First-principles data

Crystal	Symmetry	Theory	Remark	Result
KAgBr2	P-3m1, No. 164	LDA	without LO-TO splitting	highest phonon wavenumber at q = 0 (without LO–TO splitting) 165 cm^-1
KS	P-62m, No. 189	HSE06@PBE	-	computed band gap E_g 2.58 eV